Computed values

* BiSb<sub>5</sub>Te<sub>9</sub> (space group Cm, No. 8): PET-MAD-S 1.6+D3(BJ) (machine-learned potential) volume 33.3 Å³ per atom
* B2 FeCo, (110) face, slab thickness = 11.9 Å: PBEsol density of states within about 0.2 eV of the Fermi level 0.663 states/eV per atom, largest spin moment on one atom 2.831 μB
* GaAl<sub>2</sub>BAs<sub>4</sub> (space group P-42m, No. 111): PBE bulk modulus 75 GPa
* MgCdSe2 (space group R3m): PET-MAD-S 1.6 (machine-learned potential) formation energy -1.12 eV per atom
* Si<sub>4</sub>C<sub>3</sub>Ge (space group P-43m, No. 215), P<sub>Si</sub>, site fraction 1/32: r2SCAN density of states within about 0.4 eV of the Fermi level 0.051 states/eV per atom
* hcp Ru (space group P6<sub>3</sub>/mmc, No. 194), (10-10) face, slab thickness = 11.7 Å: LDA (VWN) calculated band gap 0.00 eV [experimental value: bulk Ru (hexagonal, P63/mmc): band gap = 0 eV (a metal, no gap)]
* orthorhombic AuTe₂I (space group Pmma, #51): optB88-vdW density of states within about 0.4 eV of the Fermi level 0.290 states/eV per atom
* Zn4SSeTe2 (space group Cm), neutral Te-on-S antisite, 32-atom cell, from the pure elements: SevenNet-l3i5 (machine-learned potential) formation energy 0.56 eV
* K2H4PN (space group Pm, monoclinic), Rb dopant on a K site (14-fold site), sublattice concentration 1/8: PET-OMat-S (machine-learned potential) substitution energy 0.04 eV
* InBi, (100) film, about 10 Å thick, with P for the outermost Bi: RPBE work function 4.19 eV
* Ga4SbAs3 (space group P-43m): PBEsol volume 24.1 Å³ per atom
* Hg2ZnTe3 (space group C2), neutral Hg-on-Zn antisite, under -2% of biaxial strain in the (100) plane (on the ordered crystal's own axes), 24-atom cell, from the pure elements: PET-MAD-S 1.6 (machine-learned potential) formation energy 0.61 eV
* H<sub>2</sub>ZnO<sub>2</sub> (space group P-3m1, No. 164): r2SCAN calculated band gap 3.03 eV
* Pb<sub>3</sub>SeTe<sub>2</sub> (space group P-3m1, No. 164), (10-10) face, slab thickness = 3.9 Å: PBEsol ionization potential 4.08 eV
* NaAu<sub>2</sub> (space group Fd-3m, No. 227): PBEsol density of states within about 0.4 eV of the Fermi level 0.254 states/eV per atom
* ZrTi2N3 (space group Immm): LDA (remark: doubtful: it includes the strain energy of another functional's geometry) formation energy -2.10 eV per atom
* Hg<sub>2</sub>MgTe<sub>3</sub> (space group I-4m2, No. 119), (100) face, slab thickness = 4.6 Å: PBEsol surface energy 0.20 J/m²
* Ag<sub>6</sub>Au (space group R-3, No. 148), (11-20) face, slab thickness = 11.4 Å: PET-OMat-S (machine-learned potential) surface energy 0.84 J/m²
* 4H-SiC, (10-10) face, 5.3 Å thick hydrogen-passivated film: PBEsol surface energy relative to the bulk and H2 molecules -0.019 J/m²
* Mg<sub>6</sub>SbAs<sub>3</sub> (space group R-3m, No. 166): PBEsol volume 24.6 Å³ per atom
* Cd2YBiO4Br2 (space group Pm): BLYP (remark: doubtful: it includes the strain energy of another functional's geometry) energy of mixing from CdBiO2Br and CdYO2Br in the P21/m structure -6.222 meV/atom
* C15 Ir<sub>2</sub>Sr: PBEsol density of states within about 0.4 eV of the Fermi level 1.004 states/eV per atom
* ScYLa<sub>2</sub>O<sub>6</sub> (space group Cm, No. 8): LDA lattice constant a 13.03 Å, lattice constant b 3.742 Å, lattice constant c 6.335 Å, density 6.192 g/cm³, mean distance to the nearest neighbour 2.178 Å, β of the conventional cell 118.2 °
* HgCd<sub>2</sub>Mg<sub>2</sub>Te<sub>3</sub>Se<sub>2</sub> (space group C2, No. 5): PBEsol formation energy -0.58 eV per atom